Calculated properties

Crystal  Space group  System  Functional  Volume [Å³ per atom]
SrPbLaTaO6  #8  -  DFT-PBEsol  15.1
La2RhTe  R-3m  -  DFT-r2SCAN  30.3
MnCN2  #187  -  PET-OMat-S (machine-learned potential)  11.7
Pb2Zn2S3Se  #166  -  DFT-HSE06  21.7
ZnGa2SiO6  #164  -  rVV10  11.1
HgZnSSe  #156  +1% biaxial strain in the (0001) plane  AM05  24.4
KAgSiF6  #149  -  DFT-PBEsol  16.1
Cs2RbTlCl4  #139  +1% uniaxial strain along [001]  DFT-r2SCAN  39.3
CsSrAs  #129  -  PET-OMAD-S (machine-learned potential)  39.8
Zr2TiRh9  #164  -  DFT-PBEsol  14.5
GaAl2P3  #186  -  DFT-PBEsol  20.4
BaCaIn2N2  Imma  -  DFT-r2SCAN  21.3